First-principles data

formula, space group, method, remark, result
Cu3MgGeTc3O12, R3, r²SCAN+U, -, bulk modulus 218 GPa
rhombohedral GeTe(12-32) surface, -, r²SCAN+rVV10, -, surface energy 0.5 J/m2
HfFe3Co8Ga4, R-3m, r2SCAN, -, net moment 1.0 μB/atom
K2Se2O7, C2, r2SCAN, -, density 2.80 g/cm³; energy above competing phases 43 meV/atom; cohesive energy 3.59 eV/atom
TiV2Co9(0001) surface, P-3m1, r2SCAN, -, surface energy 2.4 J/m2
NiPd2(0 5 1) surface, Immm, r2SCAN, -, surface energy 1.7 J/m2
CaSn(CO3)2, P-1, r²SCAN+rVV10, -, volume 13 Å³/atom
AlTiS3, C2/m, r²SCAN+rVV10, the magnetic order is undecided, net moment 0.1 μB/atom